Calculated properties

Task: estimate the CCSD(T)//ωB97X-D3(BJ) result for the gas-phase dissociative electron attachment e⁻ + SiPhCl2 → SiPhCl⁻ + Cl (remark: not checked against measurements).
Answer: thermochemical onset at 0 K 1.99 eV

Task: estimate the CCSD(T)//ωB97X-D3(BJ) result for the gas-phase dissociative ionization e⁻ + ZrCp(OH)2 → ZrCp(OH) + OH⁺ + 2 e⁻ (remark: not checked against measurements).
Answer: thermochemical onset at 0 K 18.43 eV

Task: estimate the r²SCAN-D4//ωB97X-D3(BJ) result for the dipolar dissociation (DD) of an isolated SnCl₃(NiPr₂) molecule by electron impact to give SnCl₃⁻ and isomerized NiPr₂⁺ (remark: not checked against measurements).
Answer: thermochemical onset at 0 K 2.96 eV

Task: estimate the r²SCAN-D4//ωB97X-D3(BJ) result for O⁻ loss from gaseous MoO₂Cl₂(thf) upon electron attachment to leave MoOCl₂(thf) (thf: tetrahydrofuran) (remark: not checked against measurements; a ground state's spin is unsure).
Answer: thermochemical onset at 0 K 4.47 eV

Task: estimate the PBE0-D3(BJ)//ωB97X-D3(BJ) result for the gas-phase dissociative electron attachment e⁻ + TeH(NEt2) → TeH⁻ + NEt2 (remark: not checked against measurements).
Answer: thermochemical onset at 0 K -0.42 eV

Q: What does CCSD(T)//ωB97X-D3(BJ) give for the gas-phase dissociative electron attachment e⁻ + SiMe3(OAc) → SiMe2(OAc) + CH3⁻ (remark: not checked against measurements)?
A: The thermochemical onset at 0 K is 3.87 eV.

Task: estimate the CCSD(T)//ωB97X-D3(BJ) result for the gas-phase dissociative ionization e⁻ + GeMe3(iPr) → GeMe3⁺ + iPr + 2 e⁻ (remark: not checked against measurements).
Answer: thermochemical onset at 0 K 9.58 eV

Q: What does PBE0-D3(BJ)//ωB97X-D3(BJ) give for the gas-phase dissociative ionization e⁻ + SeMe(OSiMe3) → SeMe + OSiMe3⁺ (rearranged) + 2 e⁻ (remark: not checked against measurements)?
A: The thermochemical onset at 0 K is 8.73 eV.

Q: What does ωB97M-V//ωB97X-D3(BJ) give for the gas-phase dissociative ionization e⁻ + PCl2(hmds) → PCl(hmds)⁺ + Cl + 2 e⁻ (hmds: bis(trimethylsilyl)amido) (remark: not checked against measurements)?
A: The thermochemical onset at 0 K is 9.76 eV.

Task: estimate the r²SCAN-D4//ωB97X-D3(BJ) result for the gas-phase dissociative ionization e⁻ + GaCl2(hfac) → GaCl2⁺ + hfac + 2 e⁻ (hfac: hexafluoroacetylacetonato) (remark: not checked against measurements).
Answer: thermochemical onset at 0 K 12.60 eV

Task: estimate the CCSD(T)//ωB97X-D3(BJ) result for the Rh(CO)₃⁻ + SiH₃⁺ ion-pair channel of gas-phase Rh(SiH₃)(CO)₃ under electron impact (remark: not checked against measurements).
Answer: thermochemical onset at 0 K 8.63 eV

Task: estimate the r²SCAN-D4//ωB97X-D3(BJ) result for the gas-phase dissociative electron attachment e⁻ + ScEt2(NH2) → ScEt(NH2)⁻ + C2H5 (remark: not checked against measurements).
Answer: thermochemical onset at 0 K 2.17 eV